Simulation summary

* a single Cl adatom on bare GaAs(110): transition-state theory on HSE06//r²SCAN+rVV10 with r²SCAN+rVV10's prefactor (remark: the same calculation in r2SCAN+rVV10 missed its lab check on barriers; the program warned about an electronic state) rate constant k<sub>hop</sub>(25 °C) per path, second easiest direction 0.00092 s⁻¹, rate constant k<sub>hop</sub>(100 °C) per path, second easiest direction 1.4 s⁻¹, rate constant k<sub>hop</sub>(250 °C) per path, second easiest direction 5700 s⁻¹, rate constant k<sub>hop</sub>(400 °C) per path, second easiest direction 580000 s⁻¹
* single In adatom on Ge(100)-(2×1):H (1 H per Ge dimer atom): transition-state theory on r²SCAN+rVV10 (remark: this method missed its lab check on barriers; may depend on the cell and k-mesh) rate constant k<sub>hop</sub>(25 °C) per path, second easiest direction 1.9e+06 s⁻¹, rate constant k<sub>hop</sub>(100 °C) per path, second easiest direction 2.6e+07 s⁻¹, rate constant k<sub>hop</sub>(250 °C) per path, second easiest direction 5e+08 s⁻¹, rate constant k<sub>hop</sub>(400 °C) per path, second easiest direction 2.6e+09 s⁻¹
* P adatom on Rh(110): transition-state theory on PBEsol (remark: the same calculation in r2SCAN+rVV10 missed its lab check on barriers) rate constant k<sub>hop</sub>(25 °C) per path, second easiest direction 9.3e-10 s⁻¹, rate constant k<sub>hop</sub>(100 °C) per path, second easiest direction 1.9e-05 s⁻¹, rate constant k<sub>hop</sub>(250 °C) per path, second easiest direction 1.5 s⁻¹, rate constant k<sub>hop</sub>(400 °C) per path, second easiest direction 800 s⁻¹
* Mn adatom on Al(110): transition-state theory on RPBE with r²SCAN+rVV10's prefactor (remark: the same calculation in r2SCAN+rVV10 missed its lab check on barriers; the adatom is metastable, as it's lower once it enters or rearranges the surface) rate constant k<sub>hop</sub>(25 °C) per path, second easiest direction 7e-09 s⁻¹, rate constant k<sub>hop</sub>(100 °C) per path, second easiest direction 0.00011 s⁻¹, rate constant k<sub>hop</sub>(250 °C) per path, second easiest direction 6.6 s⁻¹, rate constant k<sub>hop</sub>(400 °C) per path, second easiest direction 2900 s⁻¹
* one Sb atom adsorbed on clean p(2×2)-reconstructed Si(100) with asymmetric dimers: transition-state theory on rev-vdW-DF2 with r²SCAN+rVV10's prefactor (remark: the same calculation in r2SCAN+rVV10 missed its lab check on barriers; the search for paths was incomplete; the adatom is metastable, as it's lower once it enters or rearranges the surface; probably depends on the cell's size) rate constant k<sub>hop</sub>(25 °C) per path, second easiest direction 0.0037 s⁻¹, rate constant k<sub>hop</sub>(100 °C) per path, second easiest direction 3.1 s⁻¹, rate constant k<sub>hop</sub>(250 °C) per path, second easiest direction 6500 s⁻¹, rate constant k<sub>hop</sub>(400 °C) per path, second easiest direction 450000 s⁻¹
* Re_1 on clean GaN(10-10): transition-state theory on PBEsol with r²SCAN+rVV10's prefactor (remark: the same calculation in r2SCAN+rVV10 missed its lab check on barriers; the adatom is metastable, as it's lower once it enters or rearranges the surface; assumes that the spin changes freely along the path) rate constant k<sub>hop</sub>(25 °C) per path, second easiest direction 5.8e-34 s⁻¹, rate constant k<sub>hop</sub>(100 °C) per path, second easiest direction 1.6e-24 s⁻¹, rate constant k<sub>hop</sub>(250 °C) per path, second easiest direction 8.9e-14 s⁻¹, rate constant k<sub>hop</sub>(400 °C) per path, second easiest direction 8.1e-08 s⁻¹
* Nb_1 on clean AlN(10-10): transition-state theory on PBEsol with r²SCAN+rVV10's prefactor (remark: the same calculation in r2SCAN+rVV10 missed its lab check on barriers; assumes that the spin changes freely along the path; functionals disagree on its spin) rate constant k<sub>hop</sub>(25 °C) per path, second easiest direction 2.5e-36 s⁻¹, rate constant k<sub>hop</sub>(100 °C) per path, second easiest direction 1.6e-26 s⁻¹, rate constant k<sub>hop</sub>(250 °C) per path, second easiest direction 2.5e-15 s⁻¹, rate constant k<sub>hop</sub>(400 °C) per path, second easiest direction 4e-09 s⁻¹
* Sn_1 on clean InAs(110): transition-state theory on rev-vdW-DF2 with r²SCAN+rVV10's prefactor (remark: the same calculation in r2SCAN+rVV10 missed its lab check on barriers; the adatom is metastable, as it's lower once it enters or rearranges the surface) rate constant k<sub>hop</sub>(25 °C) per path, second easiest direction 0.0023 s⁻¹, rate constant k<sub>hop</sub>(100 °C) per path, second easiest direction 2.2 s⁻¹, rate constant k<sub>hop</sub>(250 °C) per path, second easiest direction 5500 s⁻¹, rate constant k<sub>hop</sub>(400 °C) per path, second easiest direction 420000 s⁻¹